At the ωB97X-D3(BJ) level, gaseous RhMeCl⁻ (triplet, anion of: chloro(methyl)rhodium) shows an internuclear separation R(Rh–C) of 2.105 Å, an internuclear separation R(Rh–Cl) of 2.376 Å and a ∠C–Rh–Cl of 170 deg. At the transition-state theory on r²SCAN+rVV10 (no better than guessing on published processes) level, the initial uptake of TiCl4 after the inhibitor bis(dimethylamino)dimethylsilane (100 Pa; a full layer wherever it stays) on bare TiN(100) versus amorphous SiO2 with 4.1 OH per nm² (partial pressure of the precursor: 10 Pa) (remark: this method missed its lab check on sticking probabilities; first steps on ideal surfaces, not a film's selectivity; one patch of a glass that a learned potential made; the slab has a lower form; this approach missed its lab check on selectivity; uptake on SiO2 may be too high; uptake on TiN(100) may be too high) shows a log10 of the uptake rate on TiN(100) over that on SiO2 at 150 °C of 3.2, a log10 of the uptake rate on TiN(100) over that on SiO2 at 250 °C of 3.5 and a log10 of the uptake rate on TiN(100) over that on SiO2 at 350 °C of 3.6. At the r²SCAN + Boltzmann transport with a constant relaxation time level, In4LaNi in Cmcm (r²SCAN geometry, a < c < b setting) (remark: this method missed its lab check on Hall coefficients for a constant mean free path; a component's sign depends on the scattering that is assumed) shows an ordinary RH (B ∥ a, B → 0, 295 K) of 0.799 ×10⁻¹⁰ m³/C, a low-field Hall coefficient R0 for H ∥ b at T = 295 K of 2.29 ×10⁻¹⁰ m³/C, an ordinary Hall coefficient R0 in the low-field limit (T = 295 K, H ∥ c, negative for electrons) of 2.12 ×10⁻¹⁰ m³/C and an ordinary Hall effect (OHE) coefficient averaged over orientations at 295 K (weak field, negative for electrons) of 1.73 ×10⁻¹⁰ m³/C. According to HSE06, H interstitial in 3:1:1 (In:Ga:Zn) amorphous In-Ga-Zn oxide (remark: a learned potential made the glass; not checked against measurements; the RPA puts such levels lower in energy) has a standard deviation across defect sites of the +1/-1 thermodynamic transition level (non-hydride configurations excluded at charge -1) of 0.16 eV. At the ωB97M-V//r²SCAN+rVV10 level, the reaction C5H7O2* + H* → Hacac at a full inhibitor layer of acetylacetone (enol) (bound by Hacac + OH* → C5H7O2* + H2O; 3.0 per nm²) on hydroxylated ZrO2(-111) in the monoclinic phase, with 4.5 bridging OH/nm² (lateral cell area: 1.33 nm²) (remark: r2SCAN+rVV10 missed its lab check on layers' densities and losses) shows a reaction energy with products at infinite separation of 2.67 eV. According to LDA on r²SCAN+rVV10 geometries, an M-phase (P21/c) Hf0.5Zr0.5O2 (001) film with 6 layers of metal ions and vacuum on both sides (Hf and Zr alternating plane by plane, 1 surface O swapped for 2 Cl apiece on each side of a cell of area 27 Å²) (remark: not checked against measurements) has a surface energy (mean of both faces, relative to the crystal and free HCl and H2O at 0 K) of 0.66 J m-2, an E_form referenced to monoclinic P21/c bulk and free molecular HCl and H2O at 0 K of 182.2 meV per cation, a polymorph energy of the bulk from which the slab was cut, measured from the monoclinic (P21/c) bulk of 0.3 meV per cation, a reaction energy relative to the bare film per O replaced by 2 Cl, consuming HCl and releasing H2O (negative if favorable) of -2.073 eV and an unsigned vacuum potential jump ΔV_vac between opposite faces of 0.37 eV. According to PBEsol, Sn-doped tetragonal Hf0.5Zr0.5O2 (P42/nmc) with 12.5% of the cation sites substituted (fully relaxed Hf14Zr14Sn4O64 supercell, one special quasi-random structure) (remark: not checked against measurements) has a minimum pseudocubic lattice parameter of 5.068 Å, a pseudocubic lattice parameter bpc, with apc ≤ bpc ≤ cpc of 5.072 Å and a longest pseudocubic lattice constant of 5.226 Å. At the PBE0-D3(BJ)//ωB97X-D3(BJ) level, gaseous ZrClBr2 (name: dibromochlorozirconium) shows an IP_vert of 7.90 eV.